First-principles data

formula	symmetry	functional	result
Sr4BiAsO	No. 107	r²SCAN+rVV10	rms displacement along one axis at 0 K (Sr) 0.046 Å; rms displacement along one axis at 0 K (Bi) 0.036 Å; rms displacement along one axis at 0 K (As) 0.046 Å; rms displacement along one axis at 0 K (O) 0.061 Å
DyCr4Al8	I4/mmm	r2SCAN meta-GGA	rms displacement along one axis at 0 K (Dy) 0.034 Å; rms displacement along one axis at 0 K (Cr) 0.041 Å; rms displacement along one axis at 0 K (Al) 0.052 Å
LuAu2	No. 139	r2SCAN meta-GGA	rms displacement along one axis at 0 K (Lu) 0.032 Å; rms displacement along one axis at 0 K (Au) 0.034 Å
Sr4BiO7	No. 4	r2SCAN meta-GGA	rms displacement along one axis at 0 K (Sr) 0.041 Å; rms displacement along one axis at 0 K (Bi) 0.027 Å; rms displacement along one axis at 0 K (O) 0.065 Å
ordered Mg0.25Hg0.75S	No. 215	r²SCAN+rVV10	rms displacement along one axis at 0 K (Mg) 0.062 Å; rms displacement along one axis at 0 K (Hg) 0.049 Å; rms displacement along one axis at 0 K (S) 0.055 Å
Ba2ZnS3	No. 62	r²SCAN+rVV10	rms displacement along one axis at 0 K (Ba) 0.039 Å; rms displacement along one axis at 0 K (Zn) 0.047 Å; rms displacement along one axis at 0 K (S) 0.054 Å
RhGeTe3	No. 148	r²SCAN+rVV10	rms displacement along one axis at 0 K (Rh) 0.036 Å; rms displacement along one axis at 0 K (Ge) 0.044 Å; rms displacement along one axis at 0 K (Te) 0.038 Å
double perovskite Ca3WO6	-	r2SCAN meta-GGA	rms displacement along one axis at 0 K (Ca) 0.048 Å; rms displacement along one axis at 0 K (W) 0.027 Å; rms displacement along one axis at 0 K (O) 0.059 Å
K2Mg(H2P2O7)2·2H2O	No. 2	r2SCAN meta-GGA	rms displacement along one axis at 0 K (K) 0.070 Å; rms displacement along one axis at 0 K (Mg) 0.055 Å; rms displacement along one axis at 0 K (H) 0.130 Å; rms displacement along one axis at 0 K (P) 0.047 Å; rms displacement along one axis at 0 K (O) 0.067 Å
Zr5CuBi3	P63/mcm	r2SCAN meta-GGA	rms displacement along one axis at 0 K (Zr) 0.037 Å; rms displacement along one axis at 0 K (Cu) 0.046 Å; rms displacement along one axis at 0 K (Bi) 0.030 Å
Y6AsO12	R-3	r2SCAN meta-GGA	rms displacement along one axis at 0 K (Y) 0.037 Å; rms displacement along one axis at 0 K (As) 0.033 Å; rms displacement along one axis at 0 K (O) 0.055 Å
PdGaTeO6	No. 15	r2SCAN meta-GGA	rms displacement along one axis at 0 K (Pd) 0.031 Å; rms displacement along one axis at 0 K (Ga) 0.037 Å; rms displacement along one axis at 0 K (Te) 0.028 Å; rms displacement along one axis at 0 K (O) 0.052 Å
usovite (Ba2CaMgAl2F14)	-	r2SCAN meta-GGA	rms displacement along one axis at 0 K (Ba) 0.039 Å; rms displacement along one axis at 0 K (Ca) 0.048 Å; rms displacement along one axis at 0 K (Mg) 0.050 Å; rms displacement along one axis at 0 K (Al) 0.045 Å; rms displacement along one axis at 0 K (F) 0.062 Å
rock-salt RbCl	-	r²SCAN+rVV10	rms displacement along one axis at 0 K (Rb) 0.056 Å; rms displacement along one axis at 0 K (Cl) 0.068 Å
scheelite-type KIO4	-	r2SCAN meta-GGA	rms displacement along one axis at 0 K (K) 0.062 Å; rms displacement along one axis at 0 K (I) 0.040 Å; rms displacement along one axis at 0 K (O) 0.071 Å
LaCuO2	No. 194	r2SCAN meta-GGA	rms displacement along one axis at 0 K (La) 0.036 Å; rms displacement along one axis at 0 K (Cu) 0.050 Å; rms displacement along one axis at 0 K (O) 0.059 Å
Ca3Cr2Si3O12	No. 230	r²SCAN+U	rms displacement along one axis at 0 K (Ca) 0.045 Å; rms displacement along one axis at 0 K (Cr) 0.035 Å; rms displacement along one axis at 0 K (Si) 0.039 Å; rms displacement along one axis at 0 K (O) 0.051 Å
Sr2Bi2Se5	No. 164	r²SCAN+rVV10	rms displacement along one axis at 0 K (Sr) 0.043 Å; rms displacement along one axis at 0 K (Bi) 0.038 Å; rms displacement along one axis at 0 K (Se) 0.045 Å
K2CoF4	No. 12	r²SCAN+U	rms displacement along one axis at 0 K (K) 0.061 Å; rms displacement along one axis at 0 K (Co) 0.041 Å; rms displacement along one axis at 0 K (F) 0.071 Å
KSbO3-type Bi3Ru3O11	-	r2SCAN meta-GGA	rms displacement along one axis at 0 K (Bi) 0.036 Å; rms displacement along one axis at 0 K (Ru) 0.030 Å; rms displacement along one axis at 0 K (O) 0.055 Å
Ag6SiO4(SeO4)	No. 141	r2SCAN meta-GGA	rms displacement along one axis at 0 K (Ag) 0.045 Å; rms displacement along one axis at 0 K (Si) 0.044 Å; rms displacement along one axis at 0 K (Se) 0.038 Å; rms displacement along one axis at 0 K (O) 0.063 Å
olivine-type Mn2GeSe4	-	r2SCAN meta-GGA	rms displacement along one axis at 0 K (Mn) 0.054 Å; rms displacement along one axis at 0 K (Ge) 0.042 Å; rms displacement along one axis at 0 K (Se) 0.044 Å
Mn2C	No. 58	r2SCAN meta-GGA	rms displacement along one axis at 0 K (Mn) 0.040 Å; rms displacement along one axis at 0 K (C) 0.054 Å
Ba4InNbO8	No. 65	r2SCAN meta-GGA	rms displacement along one axis at 0 K (Ba) 0.037 Å; rms displacement along one axis at 0 K (In) 0.031 Å; rms displacement along one axis at 0 K (Nb) 0.031 Å; rms displacement along one axis at 0 K (O) 0.064 Å
BaCaMgAsP	No. 36	r²SCAN+rVV10	rms displacement along one axis at 0 K (Ba) 0.042 Å; rms displacement along one axis at 0 K (Ca) 0.052 Å; rms displacement along one axis at 0 K (Mg) 0.058 Å; rms displacement along one axis at 0 K (As) 0.043 Å; rms displacement along one axis at 0 K (P) 0.055 Å
BaGe7P12	No. 148	r2SCAN meta-GGA	rms displacement along one axis at 0 K (Ba) 0.049 Å; rms displacement along one axis at 0 K (Ge) 0.041 Å; rms displacement along one axis at 0 K (P) 0.050 Å
MgMo2O7	No. 14	r2SCAN meta-GGA	rms displacement along one axis at 0 K (Mg) 0.052 Å; rms displacement along one axis at 0 K (Mo) 0.038 Å; rms displacement along one axis at 0 K (O) 0.069 Å
MnTiO3	No. 63	r²SCAN+U	rms displacement along one axis at 0 K (Mn) 0.045 Å; rms displacement along one axis at 0 K (Ti) 0.040 Å; rms displacement along one axis at 0 K (O) 0.064 Å
LiBiF6	No. 148	r2SCAN meta-GGA	rms displacement along one axis at 0 K (Li) 0.091 Å; rms displacement along one axis at 0 K (Bi) 0.034 Å; rms displacement along one axis at 0 K (F) 0.069 Å
YPdGa2	No. 63	r2SCAN meta-GGA	rms displacement along one axis at 0 K (Y) 0.040 Å; rms displacement along one axis at 0 K (Pd) 0.038 Å; rms displacement along one axis at 0 K (Ga) 0.043 Å
Li2BaSiS4	No. 121	r2SCAN meta-GGA	rms displacement along one axis at 0 K (Li) 0.098 Å; rms displacement along one axis at 0 K (Ba) 0.040 Å; rms displacement along one axis at 0 K (Si) 0.048 Å; rms displacement along one axis at 0 K (S) 0.055 Å
ZnVSiO5	No. 2	r²SCAN+U	rms displacement along one axis at 0 K (Zn) 0.046 Å; rms displacement along one axis at 0 K (V) 0.038 Å; rms displacement along one axis at 0 K (Si) 0.040 Å; rms displacement along one axis at 0 K (O) 0.055 Å